crystal	symmetry	system	functional	result
MgGeN2	I-42d	-	PET-OMat-S (machine-learned potential)	elastic constant C44 132.0 GPa; Poisson's ratio (Hill average) 0.264; longitudinal speed of sound in a polycrystal 7.646 km/s; transverse speed of sound in a polycrystal 4.333 km/s; elastic Debye temperature 625.1 K
orthorhombic Y2ScRh3Ni3In3	Imm2	(010)-plane biaxial strain: +0.5%	GGA-PBEsol	volume 16.7 Å³/atom
tetragonal CuMn2InTe4	I-42m	-	PBEsol+U	calculated smallest direct gap 1.076 eV
hexagonal GdCuO2	P63/mmc	pressure: 3 GPa	r²SCAN	calculated band gap 2.75 eV